Computed values

At the ωB97X-D3(BJ) level, the gas-phase ligand exchange TiF4 + TiCl4 → TiClF3 + TiCl3F shows an entropy of the singlet transition state for step 1 of 2 relative to the separated reactants at 298 K and 1 bar of -142.0 J/(mol K) and a change in zero-point energy from the free reactants to the transition state of step 1 of 2 on the singlet surface of 1.8 kJ mol⁻¹.

At the ωB97X-D3(BJ) level, the gas-phase ligand exchange Hf(C2H5)Cl3 + Zn(C2H5)2 → Hf(C2H5)2Cl2 + Zn(C2H5)Cl shows a TS entropy at 298 K and 1 bar relative to the separated reactants, singlet path of -201.8 J/(mol K) and a zero-point vibrational energy contribution to the TS enthalpy relative to the separated reactants, singlet path of 2.5 kJ mol⁻¹.

According to ωB97X-D3(BJ), the gas-phase silylation Ir(hfac)(CO)2 + SiH4 → Ir(SiH3)(CO)2 + Hhfac (Hhfac: hexafluoroacetylacetone (enol), hfac: hexafluoroacetylacetonate) has an entropy of the singlet transition state for step 2 of 2 relative to the separated reactants at 298 K and 1 bar of -131.9 J/(mol K) and a change in zero-point energy from the free reactants to the transition state of step 2 of 2 on the singlet surface of -1.9 kJ mol⁻¹.